Computed values

1. aqueous conversion of [MnF3(H2O)3]⁻ (distorted octahedral, sextet) to [MnF3(H2O)]⁻ (tetrahedral, sextet), any H2O consumed or released counted as liquid water: PBE0-D3(BJ)/SMD//B3LYP-D4 with no outer waters (remark: not checked against measurements) standard-state Gibbs free energy change (25 °C) -21.5 kJ mol⁻¹
2. aqueous conversion of [ZrF2(OH)2(H2O)2] (distorted octahedral, singlet) to [ZrF2(OH)2(H2O)3] (pentagonal bipyramidal, singlet), any H2O consumed or released counted as liquid water: PBE0-D3(BJ)/SMD//B3LYP-D4 with no outer waters (remark: not checked against measurements) standard-state Gibbs free energy change (25 °C) 29.4 kJ mol⁻¹
3. the aqueous conversion of [VOCl(H2O)4]⁺ (distorted octahedral, doublet) to [VOCl(H2O)3]⁺ (square pyramidal, doublet), balanced by liquid water: LC-ωPBE-D3(BJ)/SMD//B3LYP-D4 with no outer waters (remark: not checked against measurements) standard-state Gibbs free energy change (25 °C) 9.1 kJ mol⁻¹
4. aqueous conversion of [CoF(OH)(H2O)4]⁺ (octahedral, singlet) to [CoF(OH)(H2O)4]⁺ (octahedral, quintet): r²SCAN-D4/SMD//B3LYP-D4 with no outer waters (remark: not checked against measurements) standard-state Gibbs free energy change (25 °C) -5.5 kJ mol⁻¹
5. the aqueous conversion of [Hg(C3H4N2)(H2O)5]²⁺ (distorted octahedral, singlet, ligand bound by 1 ring N, protonated at ring N) to [Hg(C3H4N2)(H2O)4]²⁺ (square pyramidal, singlet, ligand bound by 1 ring N, protonated at ring N), balanced by liquid water; ligand, in any protonation state: pyrazole: ωB97M-V/SMD//B3LYP-D4 with no outer waters (remark: not checked against measurements) standard-state Gibbs free energy change (25 °C) -6.2 kJ mol⁻¹
6. aqueous conversion of [Co(C2H3O3)(H2O)4]⁺ (octahedral, quartet, ligand bound by 1 alcohol OH and 1 carboxyl O, protonated at coordinated alcohol O) to [Co(C2H3O3)(H2O)5]⁺ (octahedral, quartet, ligand bound by 1 carboxyl O, protonated at alcohol O), balanced by liquid water; ligand, in any protonation state: glycolate: ωB97M-V/SMD//B3LYP-D4 with 12 explicit outer waters and a learned potential's vibrations (remark: not checked against measurements; unsure by about 10 kJ/mol) standard-state Gibbs free energy change (25 °C) 15.0 kJ mol⁻¹
7. aqueous conversion of [Zn(C3H2O4)(H2O)4] (octahedral, singlet, ligand bound by 2 carboxyl O) to [Zn(C3H2O4)(H2O)3] (trigonal bipyramidal, singlet, ligand bound by 2 carboxyl O), balanced by liquid water; ligand, in any protonation state: malonate: LC-ωPBE-D3(BJ)/SMD//B3LYP-D4 with no outer waters (remark: not checked against measurements) standard-state Gibbs free energy change (25 °C) -3.2 kJ mol⁻¹
8. aqueous conversion of [CdF(OH)(H2O)3] (distorted trigonal bipyramidal, singlet) to [CdF(OH)(H2O)2] (tetrahedral, singlet), any H2O consumed or released counted as liquid water: LC-ωPBE-D3(BJ)/SMD//B3LYP-D4 with no outer waters (remark: not checked against measurements; a structure keeps a stray imaginary mode) standard-state Gibbs free energy change (25 °C) -3.8 kJ mol⁻¹
9. the aqueous conversion of [Ba(C6H5O7)(H2O)5]⁻ (distorted dodecahedral, singlet, ligand bound by 1 alcohol OH and 2 carboxyl O, protonated at coordinated alcohol O) to [Ba(C6H5O7)(H2O)6]⁻ (capped square antiprismatic, singlet, ligand bound by 1 alcohol OH and 2 carboxyl O, protonated at coordinated alcohol O), balanced by liquid water; ligand, in any protonation state: citrate: PBE0-D3(BJ)/SMD//B3LYP-D4 with no outer waters (remark: not checked against measurements) standard-state Gibbs free energy change (25 °C) 18.4 kJ mol⁻¹
10. aqueous conversion of [Fe(C2H8N2)2(H2O)2]³⁺ (octahedral, doublet, ligand bound by 4 amine N) to [Fe(C2H8N2)(C2H9N2)(OH)(H2O)2]³⁺ (octahedral, sextet, ligand bound by 3 amine N, protonated at amine N), balanced by liquid water; ligand, in any protonation state: ethylenediamine: ωB97M-V/SMD//B3LYP-D4 with 12 explicit outer waters and a learned potential's vibrations (remark: not checked against measurements; unsure by about 10 kJ/mol) standard-state Gibbs free energy change (25 °C) 23.0 kJ mol⁻¹
11. the aqueous conversion of [Co(H2O)6]³⁺ (octahedral, singlet) to [Co(H2O)6]³⁺ (octahedral, quintet): LC-ωPBE-D3(BJ)/SMD//B3LYP-D4 with no outer waters (remark: not checked against measurements) standard-state Gibbs free energy change (25 °C) 44.9 kJ mol⁻¹
12. aqueous conversion of [RuF(OH)3(H2O)2]⁻ (octahedral, doublet) to [RuF(OH)3]⁻ (square planar, quartet), any H2O consumed or released counted as liquid water: LC-ωPBE-D3(BJ)/SMD//B3LYP-D4 with no outer waters (remark: not checked against measurements) standard-state Gibbs free energy change (25 °C) -17.3 kJ mol⁻¹
13. aqueous conversion of [MoO2Cl(OH)(H2O)2] (distorted octahedral, singlet) to [MoO2Cl(OH)] (tetrahedral, singlet), any H2O consumed or released counted as liquid water: r²SCAN-D4/SMD//B3LYP-D4 with no outer waters (remark: not checked against measurements) standard-state Gibbs free energy change (25 °C) 8.4 kJ mol⁻¹
14. aqueous conversion of [Mo(OH)4(H2O)2] (distorted octahedral, triplet) to [Mo(OH)4(H2O)] (trigonal bipyramidal, triplet), any H2O consumed or released counted as liquid water: PBE0-D3(BJ)/SMD//B3LYP-D4 with no outer waters (remark: not checked against measurements) standard-state Gibbs free energy change (25 °C) -12.8 kJ mol⁻¹
15. aqueous conversion of [HfF(OH)2(H2O)4]⁺ (pentagonal bipyramidal, singlet) to [HfF(OH)2(H2O)5]⁺ (dodecahedral, singlet), any H2O consumed or released counted as liquid water: r²SCAN-D4/SMD//B3LYP-D4 with no outer waters (remark: not checked against measurements) standard-state Gibbs free energy change (25 °C) 20.8 kJ mol⁻¹
16. aqueous conversion of [Ti(C5H7O2)(OH)3(H2O)] (distorted octahedral, singlet, ligand bound by 2 carbonyl O) to [TiO(C5H7O2)(OH)(H2O)] (square pyramidal, singlet, ligand bound by 2 carbonyl O), balanced by liquid water; ligand, in any protonation state: acetylacetonate: LC-ωPBE-D3(BJ)/SMD//B3LYP-D4 with no outer waters (remark: not checked against measurements) standard-state Gibbs free energy change (25 °C) 2.3 kJ mol⁻¹